First-principles data

* ZrCoRhAl (space group F-43m, no. 216): r2SCAN C_abs/V of a small sphere in water (400–700 nm) 10 μm²/μm³, C_abs/V of a small sphere in water (700–1350 nm) 5.7 μm²/μm³
* LaPd3Pt2 (space group P6/mmm, no. 191): r2SCAN C_abs/V of a small sphere in water (400–700 nm) 14 μm²/μm³, C_abs/V of a small sphere in water (700–1350 nm) 3.6 μm²/μm³
* Sc2MnPtC (space group P4/mmm, no. 123): r2SCAN C_abs/V of a small sphere in water (400–700 nm) 19 μm²/μm³, C_abs/V of a small sphere in water (700–1350 nm) 7.8 μm²/μm³
* Ta4Sb (space group I4/m, no. 87): r2SCAN C_abs/V of a small sphere in water (400–700 nm) 9.7 μm²/μm³, C_abs/V of a small sphere in water (700–1350 nm) 4.3 μm²/μm³
* Sc5P4S (space group I4/m, no. 87): r2SCAN C_abs/V of a small sphere in water (400–700 nm) 12 μm²/μm³, C_abs/V of a small sphere in water (700–1350 nm) 6.7 μm²/μm³
* Ta4ZnSiC2 (space group P-6m2, no. 187): r2SCAN C_abs/V of a small sphere in water (400–700 nm) 14 μm²/μm³, C_abs/V of a small sphere in water (700–1350 nm) 4.5 μm²/μm³
* HfTa2Mo3 (space group P4/mmm, no. 123): r2SCAN C_abs/V of a small sphere in water (400–700 nm) 15 μm²/μm³, C_abs/V of a small sphere in water (700–1350 nm) 3.8 μm²/μm³
* LuRhGe (space group Pnma, no. 62): r2SCAN C_abs/V of a small sphere in water (400–700 nm) 15 μm²/μm³, C_abs/V of a small sphere in water (700–1350 nm) 6.2 μm²/μm³
* Pd15AuIn4 (space group P4/mmm, no. 123): r2SCAN C_abs/V of a small sphere in water (400–700 nm) 19 μm²/μm³, C_abs/V of a small sphere in water (700–1350 nm) 5.0 μm²/μm³
* SrY2Ag2 (space group P4/mbm, no. 127): r2SCAN C_abs/V of a small sphere in water (400–700 nm) 39 μm²/μm³, C_abs/V of a small sphere in water (700–1350 nm) 6.1 μm²/μm³
* Zr2Pd4Pt (space group C2/m): r2SCAN C_abs/V of a small sphere in water (400–700 nm) 10 μm²/μm³, C_abs/V of a small sphere in water (700–1350 nm) 5.5 μm²/μm³
* Pd2PtB (space group Imm2): r2SCAN C_abs/V of a small sphere in water (400–700 nm) 19 μm²/μm³, C_abs/V of a small sphere in water (700–1350 nm) 4.3 μm²/μm³
* BaHfSe3 (space group C2221, no. 20): r2SCAN+rVV10 C_abs/V of a small sphere in water (400–700 nm) 6.4 μm²/μm³, C_abs/V of a small sphere in water (700–1350 nm) 4.8 μm²/μm³
* Rh2AuBi2 (space group P4/mbm): r2SCAN C_abs/V of a small sphere in water (400–700 nm) 12 μm²/μm³, C_abs/V of a small sphere in water (700–1350 nm) 4.7 μm²/μm³
* Pd2PtCu (space group Cmmm): r2SCAN C_abs/V of a small sphere in water (400–700 nm) 17 μm²/μm³, C_abs/V of a small sphere in water (700–1350 nm) 2.8 μm²/μm³
* ScRuCuAl (space group Pmmm, no. 47): r2SCAN C_abs/V of a small sphere in water (400–700 nm) 16 μm²/μm³, C_abs/V of a small sphere in water (700–1350 nm) 6.6 μm²/μm³
* tetragonal Mn3Ge (space group I4/mmm, no. 139): r2SCAN C_abs/V of a small sphere in water (400–700 nm) 12 μm²/μm³, C_abs/V of a small sphere in water (700–1350 nm) 4.3 μm²/μm³
* Pr5Bi3 (space group P63/mcm, no. 193): r2SCAN+rVV10 C_abs/V of a small sphere in water (400–700 nm) 13 μm²/μm³, C_abs/V of a small sphere in water (700–1350 nm) 6.4 μm²/μm³
* RhPdGaAl (space group P4mm, no. 99): r2SCAN C_abs/V of a small sphere in water (400–700 nm) 22 μm²/μm³, C_abs/V of a small sphere in water (700–1350 nm) 7.7 μm²/μm³
* CuIr5S8 (space group F-43m, no. 216): r2SCAN C_abs/V of a small sphere in water (400–700 nm) 9.9 μm²/μm³, C_abs/V of a small sphere in water (700–1350 nm) 8.0 μm²/μm³
* YMgAu6 (space group C2/m, no. 12): r2SCAN C_abs/V of a small sphere in water (400–700 nm) 26 μm²/μm³, C_abs/V of a small sphere in water (700–1350 nm) 3.3 μm²/μm³
* Ba2GaBiAs (space group P21/m, no. 11): r2SCAN+rVV10 C_abs/V of a small sphere in water (400–700 nm) 13 μm²/μm³, C_abs/V of a small sphere in water (700–1350 nm) 8.0 μm²/μm³
* Cm2SiAt2 (space group P-3m1): r2SCAN+rVV10 C_abs/V of a small sphere in water (400–700 nm) 10 μm²/μm³, C_abs/V of a small sphere in water (700–1350 nm) 6.6 μm²/μm³
* Bi5Se5S2 (space group C2/m): r2SCAN+rVV10 C_abs/V of a small sphere in water (400–700 nm) 6.9 μm²/μm³, C_abs/V of a small sphere in water (700–1350 nm) 3.8 μm²/μm³
* La3Al (space group Pmmn): r2SCAN C_abs/V of a small sphere in water (400–700 nm) 13 μm²/μm³, C_abs/V of a small sphere in water (700–1350 nm) 3.6 μm²/μm³
* SrSbS3 (space group Pnma): r2SCAN C_abs/V of a small sphere in water (400–700 nm) 11 μm²/μm³, C_abs/V of a small sphere in water (700–1350 nm) 6.8 μm²/μm³
* Pd3Au3Al (space group Cmmm): r2SCAN C_abs/V of a small sphere in water (400–700 nm) 21 μm²/μm³, C_abs/V of a small sphere in water (700–1350 nm) 5.7 μm²/μm³
* BaYSe2 (space group R-3m): r2SCAN+rVV10 C_abs/V of a small sphere in water (400–700 nm) 6.2 μm²/μm³, C_abs/V of a small sphere in water (700–1350 nm) 38 μm²/μm³
* La5RhAu2 (space group Pbam, no. 55): r2SCAN C_abs/V of a small sphere in water (400–700 nm) 24 μm²/μm³, C_abs/V of a small sphere in water (700–1350 nm) 5.1 μm²/μm³
* Rh5IrPd2 (space group I4/mmm): r2SCAN C_abs/V of a small sphere in water (400–700 nm) 7.2 μm²/μm³, C_abs/V of a small sphere in water (700–1350 nm) 1.4 μm²/μm³
* IrZn2Ga (space group P63/mmc, no. 194): r2SCAN C_abs/V of a small sphere in water (400–700 nm) 17 μm²/μm³, C_abs/V of a small sphere in water (700–1350 nm) 9.7 μm²/μm³
* CuInGa3 (space group P21/m): r2SCAN C_abs/V of a small sphere in water (400–700 nm) 5.2 μm²/μm³, C_abs/V of a small sphere in water (700–1350 nm) 1.4 μm²/μm³